DFT results

Y2AsBi in #123; MACE-MPA-0 (machine-learned potential); shear modulus (Hill average): 39.89 GPa; Young's modulus (Hill average): 98.50 GPa; elastic constant C11: 111.9 GPa; elastic constant C12: 51.71 GPa; elastic constant C13: 20.67 GPa; elastic constant C33: 147.0 GPa
LiYbCd in P-6m2; MACE-MPA-0 (machine-learned potential) (remark: without LO-TO splitting); highest zone-center phonon frequency: 294 cm⁻¹